Calculated properties

| Compound | Case | Functional | Remark | Result |
|---|---|---|---|---|
| a-InGaZnO4 at a low density of 4.75 g/cm³ | Ga atom (neighbours O at 1.84, 1.88 and 1.92 Å; H at 1.53 Å; nearest metal In at 2.99 Å; 1.53 Å from the defect) at an O vacancy holding one H (charge -1; as H on metal; the missing O was bonded to 1 In, 1 Ga and 1 Zn; nearest metals In at 2.0 Å, Zn at 2.0 Å, Ga at 2.0 Å, Ga at 3.0 Å and Zn at 3.7 Å) | r2SCAN | such values missed their lab check; a learned potential made the glass; it may ionize in a larger cell; metals trap two of the electrons, and in HSE06 such forms are almost never as stable as charge +1 | quadrupole coupling C_Q of ⁷¹Ga -30.3 MHz; field-gradient asymmetry η 0.26 |
| amorphous In-Ga oxide (In:Ga = 1:5) | Ga atom (bonded to 5 O; 3.52 Å from the defect) at interstitial H (charge +1; as a hydroxyl; nearest metals Ga at 2.4 Å, Ga at 2.5 Å, In at 2.7 Å, Ga at 2.8 Å and Ga at 3.0 Å) | r2SCAN | such values missed their lab check; a learned potential made the glass | quadrupole coupling C_Q of ⁷¹Ga 19.6 MHz; field-gradient asymmetry η 0.75 |
| a-In-Ga-O (cation ratio In:Ga = 1:2) | Ga atom (bonded to 4 O; 3.41 Å from the defect) at an O vacancy holding one H (charge -1; as H on metal; the missing O was bonded to 2 In and 2 Ga; nearest metals Ga at 1.9 Å, Ga at 2.4 Å, In at 2.5 Å, In at 2.6 Å and In at 2.7 Å) | HSE06 on r2SCAN geometries | such values missed their lab check; a learned potential made the glass; metals trap two of the electrons, and in HSE06 such forms are almost never as stable as charge +1 | quadrupole coupling C_Q of ⁷¹Ga -12.0 MHz |
| amorphous In-Ga-Zn-O (In:Ga:Zn = 4:2:3) | Ga atom (bonded to 5 O; 3.21 Å from the defect) at an O vacancy holding one H (charge -1; as H on metal; the missing O was bonded to 2 In and 1 Ga; nearest metals Ga at 1.7 Å, In at 2.1 Å, Zn at 2.7 Å, In at 3.4 Å and Zn at 3.5 Å) | LAK on r2SCAN geometries | such values missed their lab check; a learned potential made the glass; it may ionize in a larger cell; metals trap two of the electrons, and in HSE06 such forms are almost never as stable as charge +1; includes a lasting rearrangement of the glass | quadrupole coupling C_Q of ⁷¹Ga 8.0 MHz |
| non-crystalline Ga2O3 | Ga atom (bonded to 5 O at 1.90 to 2.00 Å), defect-free, quenched sample 3 | r2SCAN | such values missed their lab check; a learned potential made the glass | quadrupole coupling C_Q of ⁷¹Ga 13.2 MHz; field-gradient asymmetry η 0.77 |
| amorphous In-Ga-Zn-O (In:Ga:Zn = 1:4:1) | Ga atom (bonded to 4 O at 1.83 to 1.87 Å) (the highest in coupling of 4 such), defect-free, quenched sample 1 | r2SCAN | such values missed their lab check; a learned potential made the glass | quadrupole coupling C_Q of ⁷¹Ga 19.5 MHz; field-gradient asymmetry η 0.57 |
| amorphous In-Ga-Zn-O (In:Ga:Zn = 2:1:2) | Ga atom (neighbours O at 1.88, 1.88 and 1.90 Å; H at 1.57 Å; nearest metal In at 2.98 Å; 1.57 Å from the defect) at an O vacancy holding one H (charge +1; as H on metal; the missing O was bonded to 3 In and 1 Ga; nearest metals Ga at 1.8 Å, In at 2.4 Å, In at 2.5 Å, In at 2.5 Å and Ga at 3.6 Å) | r2SCAN | such values missed their lab check; a learned potential made the glass | quadrupole coupling C_Q of ⁷¹Ga -17.2 MHz; field-gradient asymmetry η 0.47 |
| amorphous In-Ga-Zn oxide (In:Ga:Zn = 2:2:1) | Ga atom (bonded to 4 O at 1.81 to 1.87 Å) (the lower in coupling of 2 such), defect-free, quenched sample 3 | r2SCAN with semicore states | such values missed their lab check; a learned potential made the glass | quadrupole coupling C_Q of ⁷¹Ga -17.4 MHz |
| a-Ga-Zn-O (cation ratio Ga:Zn = 1:1) | Ga atom (bonded to 4 O; 3.09 Å from the defect) at an O vacancy holding two H (charge +2; as one H on metal and a hydroxyl; the missing O was bonded to 2 Ga and 2 Zn; nearest metals Ga at 1.8 Å, Zn at 2.6 Å, Zn at 2.9 Å, Ga at 3.0 Å and Zn at 3.1 Å) | HSE06 on r2SCAN geometries | such values missed their lab check; a learned potential made the glass | quadrupole coupling C_Q of ⁷¹Ga -14.0 MHz |
| a-In-Ga-O (cation ratio In:Ga = 1:1) | Ga atom (neighbours O at 1.90, 1.92, 1.94 and 1.97 Å; H at 1.68 Å; nearest metal Ga at 3.11 Å; 1.68 Å from the defect) at an O vacancy holding two H (charge 0; as two H on metals; the missing O was bonded to 1 In and 2 Ga; nearest metals Ga at 1.8 Å, In at 2.1 Å, Ga at 2.9 Å, Ga at 3.0 Å and Ga at 3.3 Å) | LAK on r2SCAN geometries | such values missed their lab check; a learned potential made the glass; includes a lasting rearrangement of the glass | quadrupole coupling C_Q of ⁷¹Ga 23.5 MHz; field-gradient asymmetry η 0.58 |
| amorphous In-Ga-Zn oxide (In:Ga:Zn = 1:3:6) | Ga atom (bonded to 4 O; 3.59 Å from the defect) at an O vacancy holding one H (charge +1; as H on metal; the missing O was bonded to 1 Ga and 3 Zn; nearest metals Zn at 1.7 Å, Zn at 1.9 Å, Zn at 2.2 Å, Ga at 2.9 Å and Zn at 2.9 Å) | HSE06 on r2SCAN geometries | such values missed their lab check; a learned potential made the glass | quadrupole coupling C_Q of ⁷¹Ga 12.1 MHz |
| amorphous In-Ga-Zn-O (In:Ga:Zn = 3:1:1) | Ga atom (bonded to 5 O; 3.71 Å from the defect) at an O vacancy (charge +2; the missing O was bonded to 3 In; nearest metals In at 2.2 Å, In at 2.2 Å, In at 2.7 Å, In at 3.4 Å and In at 3.6 Å) | HSE06 on r2SCAN geometries | such values missed their lab check; a learned potential made the glass; includes a lasting rearrangement of the glass | quadrupole coupling C_Q of ⁷¹Ga -18.1 MHz |
| amorphous In-Ga-Zn oxide (In:Ga:Zn = 1:3:2) | Ga atom (bonded to 4 O; 2.43 Å from the defect) at interstitial H (charge -1; as a hydroxyl; nearest metals Ga at 2.4 Å, Zn at 2.5 Å, Zn at 2.5 Å, Zn at 2.7 Å and Ga at 2.7 Å) | LAK on r2SCAN geometries | such values missed their lab check; a learned potential made the glass; metals trap two of the electrons, and in HSE06 such forms are almost never as stable as charge +1; includes a lasting rearrangement of the glass | quadrupole coupling C_Q of ⁷¹Ga 20.4 MHz |
| amorphous Ga-Zn oxide (Ga:Zn = 2:1) | Ga atom (bonded to 5 O; 3.75 Å from the defect) at interstitial H (charge -1; as a hydroxyl; nearest metals Zn at 2.6 Å, Zn at 2.6 Å, Zn at 2.6 Å, Zn at 2.7 Å and Zn at 2.7 Å) | HSE06 on r2SCAN geometries | such values missed their lab check; a learned potential made the glass; metals trap two of the electrons, and in HSE06 such forms are almost never as stable as charge +1; includes a lasting rearrangement of the glass | quadrupole coupling C_Q of ⁷¹Ga -15.2 MHz |
| amorphous In-Ga-Zn-O (In:Ga:Zn = 5:1:3) | Ga atom (bonded to 4 O; 2.88 Å from the defect) at an O vacancy holding two H (charge +2; as one H on metal and a hydroxyl; the missing O was bonded to 2 In and 1 Zn; nearest metals In at 2.0 Å, In at 2.1 Å, Zn at 2.3 Å, In at 3.2 Å and Zn at 3.3 Å) | HSE06 on r2SCAN geometries | such values missed their lab check; a learned potential made the glass | quadrupole coupling C_Q of ⁷¹Ga 18.4 MHz |
| amorphous In-Ga-Zn-O (In:Ga:Zn = 3:1:2) | Ga atom (bonded to 4 O; 2.81 Å from the defect) at an O vacancy holding one H (charge +1; as H on metal; the missing O was bonded to 2 In, 1 Ga and 1 Zn; nearest metals Zn at 1.8 Å, In at 2.0 Å, In at 2.1 Å, Ga at 2.8 Å and Ga at 3.5 Å) | r2SCAN | such values missed their lab check; a learned potential made the glass; the sign means little, as η is near 1 | quadrupole coupling C_Q of ⁷¹Ga -13.8 MHz; field-gradient asymmetry η 0.93 |
| amorphous In-Ga-Zn-O (In:Ga:Zn = 2:1:1) | Ga atom (bonded to 5 O; to 4 O without the defect; 3.09 Å from the defect) at interstitial H (charge -1; as a hydroxyl; nearest metals Ga at 2.4 Å, In at 2.5 Å, In at 2.6 Å, Zn at 2.7 Å and In at 3.0 Å) | HSE06 on r2SCAN geometries | such values missed their lab check; a learned potential made the glass; it may ionize in a larger cell; metals trap two of the electrons, and in HSE06 such forms are almost never as stable as charge +1 | quadrupole coupling C_Q of ⁷¹Ga 18.5 MHz |